{"compound": "Au1 Bi1 In1", "space_group": "P3m1", "method": "BEEF-vdW", "remark": "doubtful: it includes the strain energy of another functional's geometry", "energy of formation [eV per atom]": -0.03}
{"compound": "Pd3 V2", "space_group": "Cmcm", "system": "(0 0 1) face, film 6.5 angstroms in thickness", "method": "PBEsol", "remark": "doubtful", "work function [eV]": 4.85}
{"compound": "Ca2 Cu1 Ni1 Si4", "space_group": "Imm2", "method": "PBEsol", "mean distance from Cu to its 6 nearest neighbours [Å]": 2.372}
{"compound": "Cr7 V1", "space_group": "Cmmm", "method": "HSE06", "density of states within about 0.4 eV of the Fermi level [states/eV per atom]": 0.400}